First-principles data

Crystal  System  Method  Remark  E_elec(products) − E_elec(reactants) [eV]  Gibbs free energy change at 200 °C for gaseous reactants and products each at 1 bar [eV]  Gibbs free energy change at 300 °C for gaseous reactants and products each at 1 bar [eV]  Gibbs free energy change at 400 °C for gaseous reactants and products each at 1 bar [eV]
reaction 1/2 [RuCl4]2(g) + 2 [AlH(CH3)2]2(g) → Ru(s) + 4 Al(CH3)2Cl(g) + 2 H2(g)  -  optB88-vdW//rev-vdW-DF2  this method missed its lab check, putting depositions too far uphill  -4.68  -7.36  -7.88  -8.40
reaction Ir(MeCp)(chd)(g) + 24 H2O(g) → Ir(s) + 12 CO2(g) + 63/2 H2(g)  chd: 1,3-cyclohexadiene  RPBE//rev-vdW-DF2  this method missed its lab check, putting depositions too far uphill  9.21  -5.76  -7.72  -9.77